Computed values

## monoclinic ZrO2 in No. 14, Co_Zr, charge +2, spin 5/2, about C1 symmetry, nucleus: Zr with 7 O at 2.02 to 2.28 Å, 3.93 Å from the atom with the most spin
PBEsol on HSE06 geometries results
remark: not checked against measurements; a lower, rearranged state exists; the ground state is unsure; another electronic state than HSE06's
⁹¹Zr quadrupole coupling constant CQ: -43.7 MHz